Calculated properties

We ran r²SCAN+SOC on K2Ca4USi4O16 [P-1] and found that its spin splitting ΔEVB is 0.00 meV, its spin-splitting parameter α of the valence band is 0.00 eV Å, its conduction-band spin splitting is 0.00 meV and its linear spin-splitting coefficient of the conduction band is 0.00 eV Å.